CaAg<sub>2</sub>In in No. 225 by r2SCAN -> ρ<sub>calc</sub> 7.166 g cm⁻³, average nearest-neighbor distance 3.033 Å, unit cell dimension a 7.004 Å, average Ca-site bond length (8 nearest neighbors) 3.033 Å
ordered Sr<sub>0.5</sub>Ca<sub>0.5</sub>YAu<sub>2</sub>Zn<sub>2</sub> in No. 12 by PBEsol -> ρ<sub>calc</sub> 8.695 g cm⁻³, average nearest-neighbor distance 2.772 Å, unit cell dimension a 16.71 Å, b lattice parameter 4.502 Å, cell parameter along the c axis 7.758 Å, angle between the a and c axes of the conventional cell 117.5 degrees
Ba4Po3S in Pm-3m by r2SCAN -> ρ<sub>calc</sub> 5.747 g cm⁻³, average nearest-neighbor distance 3.521 Å, unit cell dimension a 7.042 Å, average Ba-site bond length (6 nearest neighbors) 3.521 Å
NbPd2Sn in Fm-3m by r2SCAN -> ρ<sub>calc</sub> 10.30 g cm⁻³, average nearest-neighbor distance 2.811 Å, unit cell dimension a 6.492 Å, average Nb-site bond length (8 nearest neighbors) 2.811 Å
ordered In<sub>0.75</sub>Al<sub>0.25</sub>As in No. 156 by r2SCAN -> ρ<sub>calc</sub> 5.157 g cm⁻³, average nearest-neighbor distance 2.570 Å, unit cell dimension a 4.231 Å, cell parameter along the c axis 13.94 Å, average As-site bond length (4 nearest neighbors) 2.600 Å
HfZrMoIr in No. 99 by r2SCAN -> ρ<sub>calc</sub> 12.93 g cm⁻³, average nearest-neighbor distance 2.848 Å, unit cell dimension a 3.295 Å, cell parameter along the c axis 6.598 Å, average Ir-site bond length (8 nearest neighbors) 2.856 Å
Ga<sub>5</sub>N<sub>2</sub>PAs<sub>2</sub> in No. 8 by r2SCAN -> ρ<sub>calc</sub> 5.432 g cm⁻³, average nearest-neighbor distance 2.136 Å, unit cell dimension a 12.02 Å, b lattice parameter 3.660 Å, cell parameter along the c axis 8.956 Å, angle between the a and c axes of the conventional cell 120.1 degrees
AuSn in No. 62 by r2SCAN -> ρ<sub>calc</sub> 11.92 g cm⁻³, average nearest-neighbor distance 2.810 Å, unit cell dimension a 8.609 Å, b lattice parameter 3.656 Å, cell parameter along the c axis 5.589 Å, average Sn-site bond length (8 nearest neighbors) 3.081 Å; vs lab value: AuSn (δ, P63/mmc): density 11700 kg/m³
ScAgCuZn in No. 216 by r2SCAN -> ρ<sub>calc</sub> 7.322 g cm⁻³, average nearest-neighbor distance 2.748 Å, unit cell dimension a 6.346 Å, average Zn-site bond length (8 nearest neighbors) 2.748 Å
Mg5Li in P-62m by r2SCAN -> ρ<sub>calc</sub> 1.616 g cm⁻³, average nearest-neighbor distance 3.118 Å, unit cell dimension a 5.486 Å, cell parameter along the c axis 5.065 Å, average Li-site bond length (12 nearest neighbors) 3.140 Å
Rb<sub>2</sub>ZrClI<sub>2</sub>Br<sub>3</sub> in No. 42 by HSE06 -> ρ<sub>calc</sub> 3.752 g cm⁻³, average nearest-neighbor distance 2.923 Å, unit cell dimension a 11.17 Å, b lattice parameter 11.49 Å, cell parameter along the c axis 10.92 Å, ⟨d<sub>NN</sub>⟩ for Br 2.619 Å
Hf<sub>8</sub>Ir<sub>2</sub>AgAu in No. 139 by r2SCAN -> ρ<sub>calc</sub> 14.96 g cm⁻³, average nearest-neighbor distance 2.903 Å, unit cell dimension a 4.581 Å, cell parameter along the c axis 22.40 Å, average distance d<sub>avg</sub> from Au to the 12 nearest atoms 3.066 Å, average distance d<sub>avg</sub> from Ag to the 12 nearest atoms 3.066 Å
Hf<sub>2</sub>TiO<sub>6</sub> in No. 12 by r2SCAN -> ρ<sub>calc</sub> 6.821 g cm⁻³, average nearest-neighbor distance 1.973 Å, unit cell dimension a 6.142 Å, b lattice parameter 8.654 Å, cell parameter along the c axis 5.391 Å, angle between the a and c axes of the conventional cell 121.7 degrees
Pb<sub>5</sub>C<sub>4</sub>Ge in No. 8 by r2SCAN -> ρ<sub>calc</sub> 9.164 g cm⁻³, average nearest-neighbor distance 2.347 Å, unit cell dimension a 12.97 Å, b lattice parameter 3.844 Å, cell parameter along the c axis 9.618 Å, angle between the a and c axes of the conventional cell 119.0 degrees
cubic CaZrF6 in Fm-3m, +2.4% biaxial strain in the (001) plane by r2SCAN -> ρ<sub>calc</sub> 2.509 g cm⁻³, average nearest-neighbor distance 2.052 Å, distance from calcium to the closest atom in its first coordination shell 2.237 Å, distance from calcium to the furthest atom in its first coordination sphere 2.337 Å, ε<sub>⊥</sub> (normal to the (001) plane) -0.310 %
CsMgCuSe2 in Cmme by r2SCAN -> ρ<sub>calc</sub> 4.340 g cm⁻³, average nearest-neighbor distance 2.618 Å, unit cell dimension a 6.484 Å, b lattice parameter 14.73 Å, cell parameter along the c axis 6.068 Å, average Cs-site bond length (6 nearest neighbors) 3.787 Å